{"formula": "Bi5SbSe2Te7", "sg": "Cm", "xc": "r2SCAN+D3(BJ)", "hole mass (harmonic mean over directions) [m_e]": 0.184}
{"formula": "Al3B5N5P3", "sg": "Cm", "xc": "r2SCAN+D3(BJ)", "hole mass (harmonic mean over directions) [m_e]": 0.467}
{"formula": "CsYMnBr6", "sg": "P312", "xc": "DFT (LDA)", "remark": "doubtful", "hole mass (harmonic mean over directions) [m_e]": 4.106}
{"formula": "Rb2CuAuCl2Br4", "sg": "I4/mmm", "xc": "r2SCAN+SOC", "hole mass (harmonic mean over directions) [m_e]": 0.269}